First-principles data

Compound	Space group	Functional	Result
HfIrZnAl	F-43m	r²SCAN	distance to the next valence band 0.00 eV
Zr2AsPS2	Imm2	r²SCAN	permittivity at 633 nm (ε1) 19; permittivity at 633 nm (ε2) 8.3
Sc2RuSn	P4/mmm	r²SCAN	mean Bader basin volume (Sc) 11.4 Å³; mean Bader basin volume (Ru) 25.2 Å³; mean Bader basin volume (Sn) 30.9 Å³
HfZrTiNi2Pd2As4	Pm	r²SCAN	elastic constant (C11) 201 GPa; elastic constant (C12) 109 GPa; elastic constant (C13) 94.0 GPa; elastic constant (C22) 205 GPa; elastic constant (C23) 106 GPa; elastic constant (C33) 265 GPa
Tl2HgPuCl6	R3	r²SCAN+U	electrons per atom (filled shells, Pu 5f) 4.8; band centre from the valence band top (filled shells, Pu 5f) -2.09 eV; electrons per atom (filled shells, Cl 3p) 5.3; band centre from the valence band top (filled shells, Cl 3p) -1.99 eV
La2CdIn	Fm-3m	r²SCAN	magnetisation 0.082 T; spin polarisation at Fermi level -7 %
Pd2AgZn9	P4/mmm	r²SCAN	width of hyperbolic range 0.00 eV; mean interband ε2 from 800 to 2500 nm 17
LaRh4Ga6	P-6m2	r²SCAN	plasma frequency 4.27 eV; rms Fermi velocity 5.51 ×10⁵ m/s; resistivity times mean free path 15.6 ×10⁻¹⁶ Ω m²; lowest plasma frequency 3.06 eV; highest plasma frequency 6.00 eV; resistivity times mean free path along best axis 8.44 ×10⁻¹⁶ Ω m²